Computed values

| formula | system | functional | remark | log₁₀ of the uptake-rate ratio of TiN(100) to HfO2 at 250 °C | log₁₀ of the uptake-rate ratio of TiN(100) to HfO2 at 400 °C | log₁₀ of the uptake-rate ratio of TiN(100) to HfO2 at 550 °C |
|---|---|---|---|---|---|---|
| bare (100) face of TiN vs. amorphous HfO2 with 6.7 OH per nm² | initial uptake of MoO2Cl2 with no inhibitor, under 10 Pa of precursor | transition-state theory on optB88-vdW//r2SCAN+rVV10 (no better than guessing on published processes) | r2SCAN+rVV10 missed its lab check on sticking probabilities; first steps on ideal surfaces, not a film's selectivity; one patch of a glass that a learned potential made; this approach missed its lab check on selectivity; uptake on TiN(100) may be too high | 0.0 | 0.0 | 0.1 |